Calculations on KSbF6 in R-3 with N12 yield an elastic tensor component C33 of 21.08 GPa, an elastic tensor component C44 of 6.46 GPa, a ν_VRH of 0.299, a polycrystalline longitudinal sound velocity of 2.259 km/s, a polycrystalline transverse sound velocity of 1.210 km/s and a Debye temperature from elastic wave velocities of 160.5 K. With optB88-vdW, we obtain for RuF2Br2 in Cmmm, orthorhombic (remark: not the ground state) a bulk elastic modulus of 26 GPa. Calculations on ZnSiO3 in R32, rhombohedral (-0.5% biaxial strain in the (0001) plane) with rigid-ion Morse (force field) yield an energy difference ΔE with respect to the unstrained lattice of 0.685 meV/atom and an average in-plane stress (tensile positive) of -2.465 GPa. Calculations on MoRhCo in P21/m with MACE-MPA-0 (machine-learned potential) yield a bulk elastic modulus of 254 GPa. With PET-OMat-S (machine-learned potential), we obtain for SrFeCr2O8 in P-3m1, trigonal (-2% uniaxial strain along [11-20]) an energy difference ΔE with respect to the unstrained lattice of 1.401 meV/atom and a σ_uniaxial (tensile > 0) of -1.393 GPa. With LDA, we obtain for MgHg5S2Te4 in P3m1, trigonal (+2.4% biaxial strain in the (0001) plane) an energy difference ΔE with respect to the unstrained lattice of 8.471 meV/atom and an average in-plane stress (tensile positive) of 1.872 GPa. With PET-OMat-S (machine-learned potential), we obtain for CdTaNi2 in P4/mmm a V/N of 15.2 Å³/atom. Calculations on Ti4PtNiAl6 in Imm2 with MACE-MPA-0 (machine-learned potential) yield a bulk elastic modulus of 139 GPa. Calculations on Ga2TeSe in Ima2 (+3% biaxial strain in the (001) plane) with HSE06 yield a maximum distance from Se to its first-shell neighbors of 2.452 Å and a (001) out-of-plane strain of -2.456 %. With EAM (force field), we obtain for TiPdNiAl in P-6m2, hexagonal a V/N of 16.2 Å³/atom. Calculations on InB2N3 in P63/m, hexagonal with vdW-DF3-opt2 (remark: doubtful: it includes the strain energy of another functional's geometry) yield a formation energy from the elements of -0.63 eV per atom. Calculations on Mn6NiBi2 in P-62m with PET-OMat-S (machine-learned potential) (remark: not the ground state) yield a lowest optical-branch frequency at the BZ center (negative for an imaginary mode) of 46.64 cm⁻¹.